* C49 TiSi2, neutral V_Ti defect, in the silicon-rich limit, using a cell of 30 atoms: DFT-r2SCAN energy of formation 1.39 eV